According to r2SCAN on HSE06 geometries, a Mn_Zr center in monoclinic ZrO2 (space group #14) (charge +2, spin 1/2, about C1 symmetry, nucleus: O with 3 Zr at 2.06 to 2.14 Å, 5.3 Å from the atom with the most spin) (remark: the ground state is unsure; may be spin-contaminated) has a nuclear quadrupole coupling constant of ¹⁷O of -0.88 MHz and a spin-up minus spin-down electron count in the atom's Voronoi cell of -0.087 electrons.
At the r2SCAN on HSE06 geometries level, an Ir_i center in α-Al2O3 (charge 0, spin 1/2, about C1 symmetry, nucleus: O with 4 Al at 1.91 to 2.04 Å and 1 Ir at 2.36 Å, 2.36 Å from the atom with the most spin) (remark: this charge is never the stable one) shows a nuclear quadrupole coupling constant of ¹⁷O of 2.06 MHz and a spin-up minus spin-down electron count in the atom's Voronoi cell of 0.071 electrons.
According to r2SCAN on HSE06 geometries, the C_O-Ta_Hf complex in monoclinic HfO2 (space group #14) (charge -2, spin 1/2, on the O site with 4 Hf at a mean 2.20 Å, about C1 symmetry, nucleus: O with 2 Hf at 2.03 to 2.11 Å and 1 Ta at 2.08 Å, 2.08 Å from the atom with the most spin) has a nuclear quadrupole coupling constant of ¹⁷O of -1.54 MHz and a spin-up minus spin-down electron count in the atom's Voronoi cell of 0.040 electrons.
At the DD-PBE0 on HSE06 geometries level, Al on Zr's site next to a vacancy of O in HfZrO4 (space group Pc) (polar orthorhombic phase, Hf and Zr in alternate (001) planes, charge 0, spin 1/2, on the O site with 2 Hf and 2 Zr at a mean 2.19 Å, about C1 symmetry, nucleus: O with 2 Hf at 2.11 to 2.19 Å and 2 Zr at 2.19 to 2.36 Å, 4.11 Å from the atom with the most spin) (remark: the sign means little, as η is near 1) shows a nuclear quadrupole coupling constant of ¹⁷O of 1.25 MHz.
At the DFT-HSE06 level, Y on Zr's site next to Y on Zr's site in ZrSiO4 (space group I41/amd) (charge -1, spin 1/2, about Cs symmetry, nucleus: O with 1 Si at 1.61 Å, 1 Y at 2.23 Å and 1 Zr at 2.23 Å, 2.97 Å from the atom with the most spin, mean of 2 alike) (remark: the sign means little, as η is near 1) shows a nuclear quadrupole coupling constant of ¹⁷O of -2.49 MHz and an EFG asymmetry parameter η of 0.91.